crystal; functional; remark; segregation energy relative to the same defect in bulk Al3Sc (negative = favourable) [eV]
diffusion of the interstitial B along the Σ5 (310)[001] symmetric tilt grain boundary in L12 Al3Sc; r2SCAN; not checked against measurements; -1.05